{"compound": "Mg6OsS6O2", "space_group": "I4/mmm", "method": "HSE", "calculated VBM–CBM gap [eV]": 1.85}
{"compound": "Bi2 Ge1 Te4", "space_group": "R-3m", "system": "R-3m-type order, 40% pairs of dissimilar atoms", "method": "HSE", "calculated VBM–CBM gap [eV]": 1.03, "experiment": "Bi2 Ge1 Te4 (trigonal, R-3m): band gap 0.19 eV"}
{"compound": "LuS2", "space_group": "P21/c", "method": "r²SCAN-L", "calculated VBM–CBM gap [eV]": 0.73}
{"compound": "Au1 In1 S2", "space_group": "P4_2/m", "method": "TASK", "calculated VBM–CBM gap [eV]": 3.61}
{"compound": "C2I4O2Pt2", "space_group": "C2/c", "system": "+1.6% biaxial strain in the (010) plane, other dimensions held", "method": "HSE06+D3(BJ)", "calculated VBM–CBM gap [eV]": 2.57}
{"compound": "Hg1 Pb2 Te4 Zn1", "space_group": "P2/m", "system": "at p = 3 GPa", "method": "HSE", "calculated VBM–CBM gap [eV]": 0.00}
{"compound": "C14H18Br2At2N2", "space_group": "P-1", "system": "at p = 1.5 GPa", "method": "r²SCAN0", "calculated VBM–CBM gap [eV]": 4.08}
{"compound": "Mg2 Pb4 Se5 Te1", "space_group": "P-3m1", "system": "ε_biax = +1.2% in the (11-20) plane", "method": "HSE", "calculated VBM–CBM gap [eV]": 0.76}
{"compound": "C18H12ClN3O3", "space_group": "P-1", "method": "r²SCAN+D3(BJ)", "remark": "doubtful: the cell isn't fully relaxed", "calculated VBM–CBM gap [eV]": 2.35}
{"compound": "Al3Mo2Cu", "space_group": "P4/mmm", "system": "on the lattice of Ti3Mo2Cu", "method": "rev-vdW-DF2", "calculated VBM–CBM gap [eV]": 0.00}
{"compound": "Cu2 Ge1 Hg1 S2 Te2", "space_group": "C2", "method": "HSE", "calculated VBM–CBM gap [eV]": 0.65}
{"compound": "Be4 Se5 Te1 Zn2", "space_group": "P3m1", "system": "ε_biax = +0.5% in the (0001) plane", "method": "evGW0@r²SCAN", "calculated VBM–CBM gap [eV]": 3.45}
{"compound": "C1 I1 N1", "space_group": "Pmmn", "method": "DD-r²SCANH", "calculated VBM–CBM gap [eV]": 7.10}
{"compound": "Pb1 Sn1 W6", "space_group": "Pm-3", "method": "HSE", "calculated VBM–CBM gap [eV]": 0.00}
{"compound": "Au2 N4 Se1 Te1", "space_group": "P-1", "system": "P-1-type order, 67% pairs of dissimilar atoms", "method": "r²SCANh", "calculated VBM–CBM gap [eV]": 1.68}
{"compound": "Li2HgGeS2Se2", "space_group": "Fmm2", "system": "+2% biaxial strain in the (001) plane, other dimensions held", "method": "DSH", "calculated VBM–CBM gap [eV]": 2.48}
{"compound": "Al8SiCN4S2", "space_group": "Amm2", "system": "-4.5% uniaxial strain along [100], other dimensions held", "method": "HSE", "calculated VBM–CBM gap [eV]": 0.00}
{"compound": "rhombohedral chromium(III) selenide", "system": "-3% (0001) biaxial strain, out-of-plane dimension fixed", "method": "optB86b-vdW", "calculated VBM–CBM gap [eV]": 0.00}
{"compound": "C3 Ga2 Hf5", "space_group": "R-3m", "system": "ε_biax = +1.6% in the (10-10) plane", "method": "TM", "calculated VBM–CBM gap [eV]": 0.00}
{"compound": "Cd2 Hg2 Mg1 S5", "space_group": "R3m", "system": "at p = 8 GPa", "method": "HSE", "calculated VBM–CBM gap [eV]": 1.63}
{"compound": "Ca2 O4 Ti1", "space_group": "I4/mmm", "method": "AM05", "calculated VBM–CBM gap [eV]": 1.83}
{"compound": "In3 Ir1 O6", "space_group": "R-3", "method": "HSE", "calculated VBM–CBM gap [eV]": 1.23}
{"compound": "Sr3Ga3Si2SbO14", "space_group": "P321", "system": "on the lattice of Ba3Ga3Si2SbO14", "method": "GW (G₀W₀@r²SCAN)", "calculated VBM–CBM gap [eV]": 5.67}
{"compound": "Al2 Cu1 Ni3", "space_group": "P3m1", "system": "ε_biax = -2.4% in the (11-20) plane", "method": "MS-PBEl", "calculated VBM–CBM gap [eV]": 0.00}